Crystal; Symmetry; System; Theory; Remark; Result
clean Ru(0001); -; "reaction CHO2* → H* + CO2 at a full inhibitor layer of HCOOH (bound by HCOOH → CHO2* + ½ H2; 7.6 per nm²), 1.57 nm² of surface per supercell"; r2SCAN+rVV10; this method missed its lab check on layers' densities and losses; "reaction energy to the adsorbed products 0.91 eV; E_rxn, separated final state 1.15 eV; by-product desorption energy 0.24 eV"
amorphous InGaZnO4 of low density (5.53 g/cm³); -; O atom (neighbours Zn at 1.91 Å (which has 4 O), Zn at 2.04 Å (4 O), In at 2.18 Å (6 O), In at 2.25 Å (5 O)), defect-free, quenched sample 1, 1 eV broadening, energy scale calibrated to ZnO's measured peak; LAK with a full core hole on r2SCAN geometries; "not checked against measurements; a learned potential made the glass"; "X-ray absorption cross-section σ at O K-edge peak 1 of 6 0.83 Mb; O K-edge absorption cross section at the 2nd of 6 peaks 0.86 Mb; σ_peak (O K-edge XAS, peak 3 of 6) 0.73 Mb; peak absorption cross section σ_peak at the oxygen K edge (4th peak out of 6) 0.61 Mb; peak absorption cross section σ_peak at the oxygen K edge (5th peak out of 6) 0.49 Mb; peak absorption cross section σ_peak at the oxygen K edge (6th peak out of 6) 0.36 Mb"
clean Mo(110); -; "Al atom (in AlCl; bonded to Cl, and to 4 Mo of the surface) of reacted AlCl3 (split into AlCl (on Mo) and 2 × Cl (on Mo)), 0.89 nm⁻² coverage"; RPBE ΔSCF on r2SCAN+rVV10 geometries; "not checked against measurements; other products may be lower"; Al 2p3/2 CLS relative to Al coordinated to 3 Cl in an isolated AlCl3 molecule, with the pre-adsorption surface work function added -5.39 eV
gas-phase reaction In(dmp) → In + dmp; -; dmp: 3-dimethylaminopropyl; PBE0-D3(BJ); -; "length of the In-C bond to the dissociating ligand before dissociation 2.276 Å; length of the In-N bond to the dissociating ligand before dissociation 2.573 Å; cumulative Wiberg-Mayer bond order of the leaving ligand to the remaining fragment 1.10; q_Bader(leaving ligand) in the reactant -0.47 e; electronic dissociation energy to frozen fragments 298 kJ mol⁻¹"
BaRh2Si2; P21/c, no. 14; relaxed using the r2SCAN functional, b the shortest axis and a the longest; HSE06 + Boltzmann transport with a constant mean free path; "the same calculation in r2SCAN missed its lab check; the mean Hall coefficient's sign depends on the scattering that is assumed; so anisotropic that a polycrystal's value can lie far from the mean"; ordinary R_H at 295 K (low-field limit, directional average, negative if electron-like) 0.692 ×10⁻¹⁰ m³/C
a single Rh adatom at an A step (with a square microfacet), with Co in every second site of its edge, of Rh(111); -; -; transition-state theory on RPBE with PBEsol's prefactor; "the same calculation in r2SCAN+rVV10 missed its lab check on barriers; the added element's arrangement is assumed"; "terrace site-to-site jump frequency per path at 25 °C 1.8e+09 s⁻¹; terrace site-to-site jump frequency per path at 100 °C 7.5e+09 s⁻¹; terrace site-to-site jump frequency per path at 250 °C 3.9e+10 s⁻¹; terrace site-to-site jump frequency per path at 400 °C 9.7e+10 s⁻¹"
tetragonal tin monoxide; -; interstitial Cl atom, optimal growth conditions for doping, Cl at -1.82 eV on a chemical-potential scale where the pure element is 0; r2SCAN+rVV10 with HSE06 band edges; "an unsure finite-size correction; a lower state may be missing; not converged with the cell's size; not checked against measurements"; "defect formation energy ΔH_D,q (q = +1, E_F = E_V) 1.84 eV; formation energy with the Fermi level at midgap 1.98 eV"
α-quartz SiO2; P3221; F on O's site next to interstitial H, charge +1, spin 1/2, about C1 symmetry, nucleus: Si with 3 O at 1.57 to 1.59 Å and 1 F at 1.79 Å, 1.98 Å from the atom with the most spin; PBEsol on HSE06 geometries; "this charge is never the stable one; the isotropic part lacks core polarization"; "isotropic ²⁹Si hyperfine parameter A_iso 10.9 MHz; axial component b of the ²⁹Si hyperfine tensor (A∥ = a + 2b) -3.27 MHz"